* (010)-oriented MgBe3O4 surface in Cm, d_slab = 4.3 Å: SevenNet-l3i5 (machine-learned potential) surface energy 0.95 J/m2
* (101)-oriented ordered Sr0.5Ba0.5H2 surface in P4/mmm, d_slab = 7.1 Å: PET-OMat-S (machine-learned potential) surface energy 0.25 J/m2
* (110)-oriented MoGeSi surface in I4mm, d_slab = 11.5 Å: DFT-LDA (remark: doubtful: it includes the strain energy of another functional's geometry) surface energy 2.28 J/m2
* LuRu2Si2 in I4/mmm, (100) surface, 4.2 Å film: DFT (PBE) surface energy 2.15 J/m2
* (11-20)-oriented InGaNSb surface in P3m1, d_slab = 7.8 Å: PBE+D4 surface energy 0.39 J/m2
* (111)-oriented CaF2-type platinum dialuminide surface, d_slab = 13.6 Å: PW91 (remark: doubtful: it includes the strain energy of another functional's geometry) surface energy 1.18 J/m2
* (11-20)-oriented InGaMgO4 surface in R3m, d_slab = 8.4 Å: DFT (PBE) (remark: doubtful: it includes the strain energy of another functional's geometry) surface energy 1.17 J/m2
* (11-20)-oriented alpha-germanium monotelluride surface in R3m, d_slab = 12.5 Å: DFT (PBEsol) surface energy 0.34 J/m2
* (11-20)-oriented PdAu surface in R-3m, d_slab = 5.6 Å: DFT-LDA surface energy 1.85 J/m2
* (10-10)-oriented TiMoN2 surface in P-3m1, d_slab = 9.8 Å: DFT (PBEsol) surface energy 2.21 J/m2
* (0001)-oriented Zr3C2 surface in R-3c, d_slab = 5.4 Å: SevenNet-l3i5 (machine-learned potential) surface energy 1.64 J/m2
* titania (TiO2) in P6222, (11-20) surface plane, d_slab = 6.7 Å: DFT (r2SCAN) surface energy 0.61 J/m2 [observed: TiO2 (rutile, P42/mnm): mean surface energy = 2.2 J/m² (surface enthalpy)]
* (11-20)-oriented CoNi2Si6 surface in P-3m1, d_slab = 7.6 Å: DFT (PBE) (remark: doubtful: it includes the strain energy of another functional's geometry) surface energy 1.38 J/m2
* (0001)-oriented dhcp cobalt surface in P63/mmc, d_slab = 18.2 Å: DFT (PBE) surface energy 2.10 J/m2 [observed: Co (Fm-3m): mean surface energy = 1.95 J/m² (solid-vapour, near melting point)]
* iron(II) chloride (FeCl2) in P42/mnm, (100) surface plane, d_slab = 11.9 Å: DFT (PBE) (remark: not the ground state) surface energy 0.00 J/m2
* tantala (Ta2O5) in Cmmm, (010) surface plane, d_slab = 6.5 Å: vdW-DF (remark: doubtful: it includes the strain energy of another functional's geometry) surface energy 0.66 J/m2